First-principles data

According to TM, WAu5ZnPd (space group #42) (remark: doubtful: it includes the strain energy of another functional's geometry) has an energy of mixing from WAu5Pd2 and WAu5Zn2 in the Fmmm structure of -22.80 meV/atom.